Calculated properties

Cu substituting for Cd in Cd2SnO4 (space group Pbam) (1 in 8) was studied in DFT-HSE06, where its calculated width of the largest electronic gap close to E_F equals 1.853 eV, its calculated HOMO-LUMO gap equals 1.853 eV, its cell spin magnetic moment equals 1 Bohr magnetons and its maximum spin magnetic moment on a single atom equals 0.715 Bohr magnetons. Ge-site P (next to 1 Ge and 3 Sn) in SnGe₃ (space group P3m1, trigonal) (substitution level 1/27) was studied in DFT-PBEsol, where its unit-cell edge length a equals 4.157 Å, its cell parameter along the c axis equals 6.845 Å, its ⟨d_NN⟩ (dopant site, 4-fold coordination) equals 2.535 Å and its relative change in volume per atom equals -0.240 %. Ge5Si (space group Imm2) was studied in DFT-PBE, where its volume equals 23.3 A^3/atom. Within DFT-PBEsol, Nb₂CuKO₆ (space group R32, rhombohedral) is found to have a calculated width of the largest electronic gap close to E_F of 0.287 eV and a calculated HOMO-LUMO gap of 0.287 eV. Within DFT-PBEsol, Ti-site Ta in a sheet of TiZrHfSe₆ (substitution level 1/4) is found to have a calculated HOMO-LUMO gap of 0.000 eV. antifluorite magnesium stannide was studied in DFT-PBEsol, where its unit-cell edge length a equals 6.741 Å. When it is measured, a = 6.765 Å (antifluorite, 298 K). Within DFT-PBEsol, Nb₄CN (space group P2₁/m, monoclinic) (remark: without LO-TO splitting) is found to have a highest optical phonon frequency at Γ of 644 cm-1. Sb-site Bi (4-fold site) in AgLaSb₂ (space group P4/nmm, tetragonal) (12.5% Bi-doped) was studied in DFT-r2SCAN, where its near-Fermi-level density of states (DOS, window half-width ≈ 0.4 eV) equals 0.332 states/eV per atom. Within DFT-PBEsol, the (0001) surface of Cs (space group P63/mmc) (17.6 Å film) (remark: doubtful: it includes the strain energy of another functional's geometry) is found to have a γ_surf of 0.07 J/m². Within DFT (LDA), Co-site Ru (site 2 of 3) in Cu₂Co₃ (space group P3̄m1, trigonal) (16.7% Ru-doped) is found to have a near-Fermi-level density of states (DOS, window half-width ≈ 0.4 eV) of 0.907 states/eV per atom, a spin polarization near E_F of -17.98 %, a cell spin magnetic moment of 6.582 Bohr magnetons and a maximum spin magnetic moment on a single atom of 1.577 Bohr magnetons. Within PET-OMAD-S (machine-learned potential), Sn₂KSiP₃ (space group Pmc2₁, orthorhombic) is found to have an arithmetic mean of the Voigt and Reuss shear moduli of 14.03 GPa, a modulus of elasticity (Hill average) of 34.45 GPa, a Γ-point frequency of the computational cell's topmost phonon branch of 489.3 cm-1, a formation energy referenced to the Pnma phases of KSn₃P₃ and KSi₃P₃ of 32.71 meV per atom, a Poisson's ratio (Voigt–Reuss–Hill average) of 0.228 and a polycrystalline longitudinal sound velocity of 3.281 km/s. Ir-site Ni in Co₂Ir (space group P3̄m1, trigonal) (doped with 12.5% nickel and biaxially strained by -0.8% in the (0001) plane) was studied in DFT (LDA), where its near-Fermi-level density of states (DOS, window half-width ≈ 0.4 eV) equals 1.163 states/eV per atom, its spin polarization near E_F equals -14.69 %, its cell spin magnetic moment equals 25.39 Bohr magnetons and its maximum spin magnetic moment on a single atom equals 1.596 Bohr magnetons. Within DFT-PBE, the (110) facet of MoN (molybdenum mononitride) (space group I4/mmm, tetragonal) (film thickness 6.0 Å) is found to have a γ_surf of 1.63 J/m². GeTiO₄ (space group P312, trigonal) was studied in LDA+U, where its hole effective mass (harmonic mean over directions) equals 2.427 mₑ. The (100) facet of PbBa (space group Cmcm, orthorhombic) (film thickness 7.9 Å) was studied in DFT-PBE, where its WF equals 2.97 eV. Within DFT-PBE, the (001) facet of rocksalt lead selenide (film thickness 18.3 Å) is found to have a valence band maximum below the vacuum level of 4.55 eV. The (010) facet of TiHfGe₂ (space group Amm2, orthorhombic) (film thickness 5.8 Å) was studied in DFT (LDA), where its WF equals 4.10 eV. The (112̄0) facet of GaInNAs (space group P3m1, trigonal) (film thickness 5.6 Å) was studied in revPBE+D3(BJ), where its valence band maximum below the vacuum level equals 4.69 eV. Al₂RuNi (space group P4/mmm, tetragonal) was studied in DFT-PBE, where its volume equals 12.8 A^3/atom. The (110) facet of AgMg₂Li (space group Fm3̄m, cubic) (film thickness 4.7 Å) was studied in DFT-PBEsol, where its calculated band-gap energy equals 0.00 eV. AgLiF₄ (space group P2₁/c, monoclinic) was studied in DFT-r2SCAN, where its volume equals 12.9 A^3/atom. Within DFT-PBE, the (110) facet of MgNi (space group Pm3̄m, cubic) (film thickness 8.5 Å) is found to have a near-Fermi-level density of states (DOS, window half-width ≈ 0.2 eV) of 0.497 states/eV per atom. The (112̄0) facet of AlInPSb (space group P3m1, trigonal) (film thickness 4.3 Å) was studied in DFT-PBE, where its γ_surf equals 0.27 J/m². A neutral Ta vacancy in Ta2NbWAl12 (space group Pmmm) (32-atom cell, from the pure elements) was studied in r2SCAN+SOC (remark: doubtful: it includes the strain energy of another functional's geometry), where its defect formation energy equals 2.04 eV. The (112̄0) facet of PbSiGe₂ (space group R3m, rhombohedral) (film thickness 8.5 Å) was studied in DFT-PBE, where its WF equals 4.53 eV. Ga₂In₃AlP₂Sb₄ (space group C2, monoclinic) was studied in DFT-r2SCAN, where its volume equals 28.7 A^3/atom. Within PET-MAD-S 1.6+D3(BJ) (machine-learned potential), the (112̄0) facet of Al₂NP (space group P3m1, trigonal) (film thickness 5.2 Å) is found to have a γ_surf of 0.97 J/m². Within DFT-PBEsol, Sn substituting for In in InP (space group I-4m2) (under +2% of biaxial strain in the (001) plane, 1 in 16) is found to have a unit-cell edge length a of 4.233 Å, a cell parameter along the c axis of 5.791 Å, a ⟨d_NN⟩ (dopant site, 4-fold coordination) of 2.562 Å and a relative change in volume per atom of 0.686 %. The (100) surface of WMo (space group Cmmm) (4.7 Å film) was studied in DFT-PBE (remark: doubtful: it includes the strain energy of another functional's geometry), where its γ_surf equals 3.99 J/m². Within PET-OMAD-S+D3(BJ) (machine-learned potential), Mo₃S₄Se₂ (space group Cm, monoclinic) (remark: without LO-TO splitting) is found to have a highest optical phonon frequency at Γ of 444 cm-1. Within DFT-r2SCAN, a neutral Ti vacancy (site 1 of 3) in Ti5Al2C3 (space group R-3m) (40-atom cell, from the pure elements) (remark: doubtful: it includes the strain energy of another functional's geometry) is found to have a defect formation energy of 7.79 eV. Within PBE0@PBE, a sheet of PtHfS₄ (space group P2/m, monoclinic) (2L) is found to have a conduction band minimum below the vacuum level of 4.67 eV.